First-principles data

| compound | system | theory | remark | desorption energy of the volatile product [eV] |
|---|---|---|---|---|
| α-cristobalite SiO2(101) with single silanols (one OH per surface Si) at 4.9 per nm² | reaction O-SiMe3* + Zr(NMe2)4 → O-Zr(NMe2)3* + SiMe3(NMe2) (inhibitor's displacement; following O-H* + SiMe3(NMe2) → O-SiMe3* + HNMe2; the grafted Si is bonded to one O of the surface), in-plane supercell area 1.63 nm² | HSE06-D3(BJ)//r2SCAN+rVV10 | not checked against measurements; includes a rearrangement after desorption; other bonds change too | -0.67 |